When a neutral gallium-on-phosphorus antisite (next to 2 Ga and 2 In) in triclinic In4GaP2As3 (P1, #1) (30-atom cell, μi = μi(pure element)) is calculated with HSE06 (remark: doubtful: it includes the strain energy of another functional's geometry), the formation energy is 2.3 eV.
When a neutral gallium monovacancy in orthorhombic PbGaBO4 (Pnma, #62) (28-atom cell, μi = μi(pure element)) is calculated with r²SCAN, the formation energy is 10.1 eV.
When a neutral oxygen monovacancy (site 1 of 4) in tetragonal Cs2V5O13 (I4mm, #107) (40-atom cell, μi = μi(pure element)) is calculated with r2SCAN+rVV10 (remark: doubtful: it includes the strain energy of another functional's geometry), the formation energy is 4.3 eV.
When a neutral rhodium-on-yttrium antisite (9-fold site) in orthorhombic Y5Rh2Pd (Fmmm, #69) (32-atom cell, μi = μi(pure element)) is calculated with SevenNet-l3i5 (machine-learned potential), the formation energy is 0.2 eV.
When a neutral fluorine monovacancy in monoclinic Cs2TaF2Br4 (C2/m, #12) (36-atom cell, μi = μi(pure element)) is calculated with PET-MAD-S 1.6 (machine-learned potential), the formation energy is 6.1 eV.
We ran r2SCAN+D4 on a neutral interstitial copper atom in rhombohedral LiSbS2 (R-3, #148) (48-atom cell, μi = μi(pure element)) and found that its formation energy is 0.6 eV.
We ran HSE06 on a neutral silicon-on-nickel antisite in rhombohedral Rh4NiSi2 (R-3m, #166) (28-atom cell, μi = μi(pure element)) (remark: doubtful: it includes the strain energy of another functional's geometry) and found that its formation energy is -2.4 eV.
We ran PBEsol on a neutral tantalum-on-molybdenum antisite (next to 3 C and 3 N) in trigonal Ta2Mo2CN3 (P3m1, #156) (32-atom cell, μi = μi(pure element)) and found that its formation energy is -0.7 eV.
When a neutral germanium monovacancy (site 1 of 2) in monoclinic MgZnGe3O8 (Cm, #8) (26-atom cell, μi = μi(pure element)) is calculated with r²SCAN, the formation energy is 10.4 eV.
When a neutral molybdenum-on-niobium antisite in trigonal ZrNbMoN3 (P-3m1, #164) (48-atom cell, μi = μi(pure element)) is calculated with r²SCAN, the formation energy is 1.9 eV.
When a neutral cadmium monovacancy (site 4 of 6) in monoclinic MgCd3S3Te (Cm, #8) (32-atom cell, μi = μi(pure element)) is calculated with r2SCAN+D4, the formation energy is 2.6 eV.
We ran HSE06 on a neutral selenium-on-sulfur antisite (site 4 of 5) in monoclinic CdZn5S5Se (Cm, #8) (36-atom cell, μi = μi(pure element)) (remark: doubtful: it includes the strain energy of another functional's geometry) and found that its formation energy is 0.2 eV.
When a neutral aluminum-on-germanium antisite (site 5 of 5) in monoclinic Zr4AlGe7 (C2, #5) (48-atom cell, μi = μi(pure element)) is calculated with GAM (remark: doubtful: it includes the strain energy of another functional's geometry), the formation energy is 0.2 eV.
We ran LDA on a neutral oxygen monovacancy (next to 1 Mo) in orthorhombic MoIn2SbO8 (Cmmm, #65) (24-atom cell, μi = μi(pure element)) (remark: not the ground state; doubtful: it includes the strain energy of another functional's geometry) and found that its formation energy is 4.2 eV.
We ran LDA on a neutral Cu vacancy in CuBSSe (I212121) (32-atom cell, from the pure elements) (remark: doubtful: it includes the strain energy of another functional's geometry) and found that its formation energy is 0.6 eV.
When a neutral nickel-on-tellurium antisite (5-fold site) in monoclinic Ni6AlTe2 (Cm, #8) (36-atom cell, μi = μi(pure element)) is calculated with r²SCAN, the formation energy is 2.9 eV.